{"compound": "amorphous-phase InGaZnO4", "system": "O atom (neighbours Ga at 1.84 Å (which has 3 O), Ga at 1.86 Å (4 O), In at 2.18 Å (6 O); 2.9 Å from the defect) at an O vacancy (charge +1; the missing O was bonded to 1 In, 1 Ga and 2 Zn; nearest metals Ga at 1.9 Å, Zn at 2.3 Å, In at 2.4 Å, Zn at 2.4 Å and In at 3.6 Å)", "method": "HSE06 on r2SCAN geometries", "remark": "a learned potential made the glass; it may ionize in a larger cell; this form is never the stable one in HSE06", "s contribution to the local spin moment in the PAW sphere [electrons]": 0.006, "p component of the local spin magnetization in the PAW sphere [electrons]": 0.051}